Within HSE06 hybrid DFT, Zr on Al's site next to Zr on Al's site in wurtzite AlN (P63mc) (charge +1, spin 1/2, about Cs symmetry, nucleus: Al with 4 N at 1.86 to 1.90 Å, 3.15 Å from the atom with the most spin, mean of 2 alike) is found to have a ²⁷Al quadrupolar coupling constant of -3.88 MHz, a ηQ of 0.19, a spin density integrated over the atom's Voronoi cell of 0.004 electrons, a s-orbital spin population in the atom's PAW sphere of 0.002 electrons, a Np↑ − Np↓ in the atom's PAW sphere of 0.001 electrons and a d-orbital spin population in the atom's PAW sphere of 0.001 electrons.

Within r²SCAN on HSE06 geometries, Pt(Al) in α-Al₂O₃ (charge 0, spin 1/2, about C1 symmetry, nucleus: Al with 6 O at 1.84 to 1.99 Å, 2.81 Å from the atom with the most spin) is found to have a ²⁷Al quadrupolar coupling constant of 1.66 MHz and a spin density integrated over the atom's Voronoi cell of -0.002 electrons.